DFT results

HSE06 predicts that Fe5Co6Al (space group Immm) has a net spin moment of 2.08 μB/atom.
LAK predicts that neutral Ir_Al in V6IrAl (space group Pm-3) (32-atom cell) has a density of electronic states g(E) within roughly 0.4 eV on either side of the Fermi level of 0.826 states/eV per atom.
r2SCAN predicts that neutral Vac_Al in Ti4AlSiN2 (space group P-6m2) (32-atom cell, from the pure elements) has a defect formation energy of 3.36 eV.
r2SCAN gives neutral Ge_Si in Ge2Si (space group C2221) (24-atom cell, Ge-rich) a defect formation energy of 0.53 eV.
PET-MAD-S 1.6+D3(BJ) (machine-learned potential) predicts that Na2Li2PbSb2 (space group R-3m) has an atomic volume of 24.8 Å³ per atom.
HSE12s predicts that Pt_Pd (next to 2 Au and 10 Pd) in Pd7Au (space group Fm-3m) (1 in 28) has a density of electronic states g(E) within roughly 0.4 eV on either side of the Fermi level of 1.122 states/eV per atom.
PBEsol predicts that Tl substituting for Pb (site 4 of 4) in Pb4Sn2S3Se3 (space group P1) (1 in 8) has a cell length a of 4.168 Å, a b of 7.301 Å, a c lattice constant of 11.18 Å, a mean dopant–neighbour distance over the 6 closest atoms of 3.051 Å and a volumetric strain based on volume per atom of -0.434 %.
HSE06 predicts that neutral Vac_Co in La9Co2Sn3 (space group P-3m1) (28-atom cell, from the pure elements) (remark: doubtful: it includes the strain energy of another functional's geometry) has a defect formation energy of -0.18 eV.
vdW-DF predicts that Ga8BiSe7 (space group Aem2) (far pair) (remark: doubtful: it includes the strain energy of another functional's geometry) has a pairwise interaction energy ΔE_int (positive = repulsive) of -0.028 eV.
r²SCAN+D3(BJ) predicts that MoVS2Se2 (space group Pm) has a cell length a of 5.607 Å, a b of 3.239 Å and a c lattice constant of 12.60 Å.
HSEsol gives Ga_Ge in Cr3GeC (space group Cmcm) (1 in 6) (remark: doubtful) a net spin magnetic moment per cell of 22.21 Bohr magnetons.
HSEsol gives the (11-20) surface of Zr2PbC MAX phase (5.1 Å film) (remark: doubtful) a density of electronic states g(E) within roughly 0.2 eV on either side of the Fermi level of 0.489 states/eV per atom.